First-principles data

| compound | space group | method | remark | heat of formation [eV atom⁻¹] | measured |
|---|---|---|---|---|---|
| zinc monoxide | - | DFT-PBEsol | - | -1.49 | formation enthalpy -350.46 kJ/mol, or -1.8161 eV/atom (single crystal, 298.15 K, calorimetry) |
| rhombohedral HfWMoC2 | No. 160 | optB88-vdW | doubtful: it includes the strain energy of another functional's geometry | -0.25 | - |
| TaMo | Pm-3m | DFT-PBEsol | - | -0.19 | - |
| rhombohedral Y2HfB6 | No. 166 | PET-OMAD-S (machine-learned potential) | - | -0.75 | - |
| Sr2PdS3 | Immm | DFT-PBEsol | - | -1.51 | - |
| TiNb2N3 | P-6m2 | DFT-PBE | - | -1.25 | - |
| CsK3I4 | Pm-3m | DFT-PBE | - | -1.61 | - |
| trigonal NiCuAl3 | No. 156 | DFT-PBE | - | -0.42 | - |
| MgAgP | F-43m | PET-OMAD-S (machine-learned potential) | - | -0.18 | - |
| trigonal Ba2SrHg3 | No. 164 | PET-OMAD-S (machine-learned potential) | - | -0.55 | - |
| rutile plumbic oxide | - | MACE-MPA-0 (machine-learned potential) | - | -1.00 | formation enthalpy -276.6 kJ/mol (tetragonal, 293 K) |
| cubic Li2CuPb | No. 216 | rVV10 | - | -0.18 | - |
| hexagonal cadmium(II) selenide | No. 194 | DFT-PBEsol | - | -0.43 | CdSe (α, P63mc): formation enthalpy -0.7203 eV/atom (298.15 K, from vapour pressure at 813-1013 K, Knudsen effusion) |
| tetragonal Nb2VCN2 | No. 107 | PET-OMAD-S (machine-learned potential) | - | -0.97 | - |
| tetragonal TaRuRhTi | No. 99 | rev-vdW-DF2 | - | -0.55 | - |
| NiWMoAl | F-43m | DFT-r2SCAN | doubtful: a missing or small moment may come from starting with too little spin, or none | 0.07 | - |